compound, space group, method, remark, ΔH_mix relative to BeHg₃S₄ (P-43m) and BePb₃S₄ (P-43m) [meV atom⁻¹]
BeHg₂PbS₄, "P-42m, No. 111", MACE-MPA-0 (machine-learned potential), doubtful: the cell and its end members may not have kept one structure, 29.00